Simulation summary

Within r2SCAN+rVV10, InSnTe3 (C2/m) is found to have a vibrational Helmholtz energy A_vib at 50 K of 14 meV atom⁻¹, a vibrational Helmholtz energy A_vib at 100 K of 5 meV atom⁻¹, a vibrational Helmholtz energy A_vib at 200 K of -29 meV atom⁻¹, a vibrational Helmholtz energy A_vib at 298 K of -75 meV atom⁻¹, a vibrational Helmholtz energy A_vib at 600 K of -260 meV atom⁻¹ and a vibrational Helmholtz energy A_vib at 1000 K of -567 meV atom⁻¹.

MgZn3S4 (P-43m) was studied in r²SCAN, where its vibrational Helmholtz energy A_vib at 50 K equals 41 meV atom⁻¹, its vibrational Helmholtz energy A_vib at 100 K equals 38 meV atom⁻¹, its vibrational Helmholtz energy A_vib at 200 K equals 23 meV atom⁻¹, its vibrational Helmholtz energy A_vib at 298 K equals -2 meV atom⁻¹, its vibrational Helmholtz energy A_vib at 600 K equals -118 meV atom⁻¹ and its vibrational Helmholtz energy A_vib at 1000 K equals -332 meV atom⁻¹.

Within r²SCAN, pyrochlore Ir2Y2O7 is found to have a vibrational Helmholtz energy A_vib at 50 K of 66 meV atom⁻¹, a vibrational Helmholtz energy A_vib at 100 K of 65 meV atom⁻¹, a vibrational Helmholtz energy A_vib at 200 K of 56 meV atom⁻¹, a vibrational Helmholtz energy A_vib at 298 K of 40 meV atom⁻¹, a vibrational Helmholtz energy A_vib at 600 K of -45 meV atom⁻¹ and a vibrational Helmholtz energy A_vib at 1000 K of -214 meV atom⁻¹.

CaPO3 (P21/c) was studied in r²SCAN, where its vibrational Helmholtz energy A_vib at 50 K equals 83 meV atom⁻¹, its vibrational Helmholtz energy A_vib at 100 K equals 81 meV atom⁻¹, its vibrational Helmholtz energy A_vib at 200 K equals 73 meV atom⁻¹, its vibrational Helmholtz energy A_vib at 298 K equals 57 meV atom⁻¹, its vibrational Helmholtz energy A_vib at 600 K equals -24 meV atom⁻¹ and its vibrational Helmholtz energy A_vib at 1000 K equals -184 meV atom⁻¹.